Computed values

We ran HISS+SOC on ZrTi2InC (P4/mmm) and found that its theoretical band gap E_g is 0.00 eV.